Calculated properties

Compound & Space group & System & Method & Remark & Hole conductivity effective mass (directional harmonic mean) [m_e] \\
\hline
tetragonal Al1 Hg2 Na1 S4 & I-42m & - & PBEsol & - & 0.616 \\
monoclinic C10H10O2S2 & C2/c & (010) biaxial strain, ε = -1.5% & r²SCAN+D3(BJ) & doubtful & 3.744 \\
rhombohedral Bi2 Ca1 O6 Zr1 & R3 & - & r2SCAN & doubtful & 2.999 \\
Se3 Sn4 Te1 & - & 2D sheet, in-plane εxx = εyy = +1.5% & SCAN+rVV10 & - & 0.238 \\
rhombohedral O8 Sb2 Sr3 & R-3m & (0001) biaxial strain, ε = +2% & r2SCAN & doubtful & 2.943 \\
trigonal Be1 Cd2 Se2 Te1 & P3m1 & - & LDA & - & 0.205 \\
fcc Ar & Fm-3m & - & MS2 & doubtful & 3.687 \\
orthorhombic La3 Li3 Pd2 Pt1 Si3 & Imm2 & - & revTPSS & doubtful: the gap is so narrow that the bands may be inverted & 0.390 \\
rhombohedral Mg3 S4 Se1 Sn2 & R3m & - & EV93 & - & 2.572 \\
monoclinic tellurium dioxide (TeO2) & C2/c & shear strain of +3% between the [100] and [010] directions & mBEEF & - & 1.131 \\
monoclinic C2H10N2OSe3W & P2_1/c & same cell size and shape as C2H10N2OS3W & rSCAN & - & 2.472 \\
Pb2CdBeSe4 & P3m1 & - & r²SCAN+rVV10 & - & 0.712 \\
hexagonal silicon pyrophosphate (SiP2O7) & P6_3/m & (0001) biaxial strain, ε = -2% & WC & - & 1.843 \\
cubic krypton (Kr) & Fm-3m & pressure: 4 GPa & rVV10 & doubtful & 1.052 \\
LuHI2 & P63/mmc & on the lattice of LaHI2 & r²SCAN+D3(BJ) & - & 1.675 \\
orthorhombic Ga3 In2 P5 & Imm2 & - & mBEEF & - & 0.254 \\